First-principles data

nickel (Ni) (space group Fm3̄m), chromium at a substitutional site (Cr_Ni), 1 in 27
functional: MACE-MPA-0 (machine-learned potential)
substitution energy: 0.1 eV

Li6CoO4 (space group P42/nmc), Mn substituting for Li (site 2 of 2), 8.33% Mn
functional: PBEsol+SOC
M_tot per cell: 9.992 μ_B
maximum local spin moment: 3.933 μ_B
magnitude of the largest atomic orbital magnetic moment: 0.194 μ_B

Cs₂HOCl (space group P2₁/m)
functional: HISS
electron band mass: 0.42 m_e

PdAuSnBi (space group P3m1), neutral palladium vacancy (V_Pd), 36-atom cell
functional: DFT-r2SCAN
mean radial shift ⟨Δr⟩ of the defect's first neighbours (negative if inward): -0.042 Å
maximum displacement of a host atom from its unrelaxed position: 0.216 Å